DFT results

formula & space group & system & method & remark & Ta 4f core-level shift with respect to Ta_Hf in the +1 charge state [eV] \\
\hline
monoclinic HfO2 & P21/c & Al on Hf's site next to Ta on Hf's site, charge 0, atom: Ta with 7 O at 1.95 to 2.26 Å, part of the defect & HSE06 ΔSCF on r²SCAN geometries & such values missed their lab check, which had only other elements; the frozen core may make Ta's shifts 10 to 20% too large & -0.45 \\